{"formula": "amorphous SiO2 with 1.4 free OH per nm²", "case": "etch step (*O)2Si(OH)2 + H2O(g) → (*O)Si(OH)3 + *OH (H2O breaking the Si-O back bond, with a neighbouring group of the surface as the proton's relay; once the site has reacted with 1 H2O), at the Si that starts bonded to O at 1.61, O at 1.63, O at 1.63 and O at 1.64 Å, whose 1.63 Å bond breaks, 1.45 nm² cell", "xc": "RPBE//r²SCAN+rVV10", "remark": "not checked against measurements; one patch of a glass that a learned potential made; one site of one small amorphous model; the surface is metastable, as it has a lower form", "adsorption energy before reaction (negative if bound) [eV]": -0.14, "reaction energy (from the separated reactants to the product, at the best site found) [eV]": -0.28}
{"formula": "cell of 16 SrO formula units in the NaCl structure with 4 Ba substituting for Sr", "case": "one special quasirandom structure, stress-free, space group P1", "xc": "r²SCAN+rVV10", "remark": "not checked against measurements", "share of O in the valence band edge": 0.85, "share of Ba in the valence band edge": 0.13, "share of Sr in the conduction band edge": 0.74, "share of Ba in the conduction band edge": 0.24}
{"formula": "RuSi", "sg": "Pm-3m", "case": "Re migration by the interstitial mechanism", "xc": "r²SCAN", "remark": "not checked against measurements", "migration barrier (in all three dimensions) [eV]": 1.41, "solution energy at the highest saddle (against bulk Re) [eV]": 9.20, "energy of the true interstitial above the lowest form, where it takes a host atom's site [eV]": 0.93, "migration barrier as a true interstitial, never resting on a host atom's site [eV]": 0.48}
{"formula": "amorphous gallium zinc oxide with an atomic Ga:Zn ratio of 1:5", "case": "random O atom, no defects introduced", "xc": "r²SCAN with half a core hole", "remark": "such values missed their lab check; a learned potential made the glass", "centroid of the O K-edge absorption (over 528 to 548 eV, with 1 eV broadening, calibrated to ZnO's measured peak, mean over the 3 sites where it's bonded to 2 Ga and 1 Zn) [eV]": 539.32, "centroid of the O K-edge absorption (over 528 to 548 eV, with 1 eV broadening, calibrated to ZnO's measured peak, mean over the 6 sites where it's bonded to 1 Ga and 2 Zn) [eV]": 539.04, "centroid of the O K-edge absorption (over 528 to 548 eV, with 1 eV broadening, calibrated to ZnO's measured peak, mean over the 22 sites where it's bonded to 1 Ga and 3 Zn) [eV]": 538.95, "centroid of the O K-edge absorption (over 528 to 548 eV, with 1 eV broadening, calibrated to ZnO's measured peak, mean over the 24 sites where it's bonded to 4 Zn) [eV]": 538.80}
{"formula": "gaseous TiCl3(Me-amd)⁺", "case": "doublet, cation of: trichloro(N,N'-dimethylacetamidinato)titanium", "xc": "ωB97X-D3(BJ)", "Hirshfeld charge on the Ti atom [e]": 0.46, "least positive Hirshfeld charge on one Cl atom [e]": -0.08, "most positive Hirshfeld charge on one Cl atom [e]": -0.06, "Hirshfeld charge on the N,N'-dimethylacetamidinato ligand [e]": 0.74, "Hirshfeld spin population on the Ti atom": 0.00, "lowest Hirshfeld spin population on one Cl atom": 0.00}
{"formula": "conversion of [MoO3(C3H2O4)(H2O)]²⁻ and C3H4O4 to [MoO2(C3H2O4)(C3H3O4)(OH)]²⁻ and H2O in the aqueous phase", "case": "ligand, in any protonation state: malonate", "xc": "r²SCAN-D4/SMD//B3LYP-D4 with no outer waters", "remark": "not checked against measurements, and ωB97M-V/SMD's mean absolute error on binding constants is 9.3 log units", "log10 of the equilibrium constant at 25 °C": 6.3}
{"formula": "amorphous In-Zn oxide (In:Zn = 1:1)", "case": "Zn atom (bonded to 4 O at 1.95 to 2.10 Å), defect-free, quenched sample 7", "xc": "r²SCAN", "remark": "such values missed their lab check; a learned potential made the glass", "quadrupole coupling C_Q of ⁶⁷Zn [MHz]": -18.1, "field-gradient asymmetry η": 0.85}
{"formula": "CHCHCCC* fragmentation step giving C2H2* + CCC* on a CoSi2(110) slab with an Co/Si mixed termination", "xc": "rev-vdW-DF2", "remark": "this method missed its lab check; a much lower path may exist", "activation barrier from the adsorbed reactant [eV]": 2.05}
{"formula": "rutile (titanium dioxide)", "case": "Tc incorporated on the Ti sublattice, charge +3, atom: O with 1 Tc at 1.80 Å and 2 Ti at 2.14 Å, 1.8 Å from the defect", "xc": "HSE06 ΔSCF on r²SCAN geometries", "remark": "such values missed their lab check", "core-level O 1s binding-energy shift (relative to the perfect crystal) [eV]": 0.88}
{"formula": "Pb2ZrTiO6", "sg": "R3m", "case": "Pd on Ti's site", "xc": "DD-RSH-CAM", "remark": "less sure for a partly filled d or f shell", "transition level above valence band (0/-2) [eV]": 1.67, "transition level below conduction band (0/-2) [eV]": 2.75}
{"formula": "monoclinic ZrO2", "sg": "P21/c", "case": "Sn on Zr's site, neutral, 1e20 defects/cm³, axes a < b < c", "xc": "HSE06 (partly with r²SCAN force constants) + T-matrix and Boltzmann transport", "remark": "the same calculation in r2SCAN missed its lab check; the host's anharmonic force constants fit less well than usual", "lattice thermal conductivity at 300 K (along b) [W/(m K)]": 10.5}
{"formula": "amorphous In-Ga oxide (In:Ga = 2:1)", "case": "O atom (bonded to 1 In and 3 Ga; to 1 In and 2 Ga without the defect; 3.77 Å from the defect) at an O vacancy (charge +2; the missing O was bonded to 2 In and 2 Ga; nearest metals In at 1.8 Å, Ga at 2.1 Å, In at 2.2 Å, Ga at 2.6 Å and Ga at 3.4 Å)", "xc": "r²SCAN", "remark": "not checked against measurements; a learned potential made the glass; includes a lasting rearrangement of the glass; without the cell's charged background, about 0.2 eV higher per unit of positive charge; with the core hole its sign may differ", "initial-state O 1s binding-energy shift (relative to its element's mean in the defect-free film) [eV]": 0.08, "initial-state O 1s binding-energy shift (relative to the same atom without the defect) [eV]": 0.46}
{"formula": "an extra S atom in amorphous Ti35Si22N43", "case": "mean over cells", "xc": "r²SCAN", "remark": "not checked against measurements; a site's energy may be too low, if the glass itself settled; a most stable site has a host atom moved to another place, and a lower one may have been missed; the glass itself settled at a site, which makes this unsure; a learned potential made the glass", "zero-point correction to the solution energy at the most stable site (from triplet S2 gas) [eV]": 0.03}
{"formula": "free-standing (100) slab of polar orthorhombic (Pca21) Hf0.5Zr0.5O2 with 6 cation layers", "case": "P along c, Hf/Zr alternating planes, 1×2, bare, 1×Sr_Hf and 1×V_O per 51 Å² cell, dopants in the top cation layer at the undoped film's lower-vacuum-level face", "xc": "r²SCAN+rVV10", "remark": "not checked against measurements", "mean change on doping in the bond vectors of cation layer 1 (counted from the face with the higher vacuum level before doping) [Å]": 0.01, "mean change on doping in the bond vectors of cation layer 2 (counted from the face with the higher vacuum level before doping) [Å]": 0.01, "mean change on doping in the bond vectors of cation layer 3 (counted from the face with the higher vacuum level before doping) [Å]": 0.03, "mean change on doping in the bond vectors of cation layer 4 (counted from the face with the higher vacuum level before doping) [Å]": 0.12, "mean change on doping in the bond vectors of cation layer 5 (counted from the face with the higher vacuum level before doping) [Å]": 0.38, "mean change on doping in the bond vectors of cation layer 6 (counted from the face with the higher vacuum level before doping) [Å]": 0.82}
{"formula": "HfZrO4 (HZO)", "sg": "Pc", "case": "Sb incorporated on the Hf sublattice, total magnetization (μB): 1 for q = -2, 0 for q = -3, metastable minimum for q = -2", "xc": "DD-r²SCAN + one-dimensional multiphonon theory with HSE06 coupling", "remark": "one charge is never the lowest (negative U); the same atoms are lower as another defect; from an extrapolated curve; such values missed their lab check badly, and real capture can be far faster", "direct multiphonon capture cross-section at 300 K (electron capture at charge -2) [cm²]": 6.8e-19}
{"formula": "initially bare cubic TaN(100) after substitution of 7.8 N per nm², each by 2 O", "case": "reaction N(surface) + O2(g) → 2 O(surface) + 1/2 N2(g), 0.77 nm² surface cell", "xc": "r²SCAN+rVV10", "remark": "not checked against measurements; a rebuilt layer, which a real surface needn't reach; r2SCAN+rVV10's magnetism here may be an artefact; the slab may be too thin; the starting surface has a lower form", "mean reaction energy (from zero up to this coverage) [eV]": -6.89}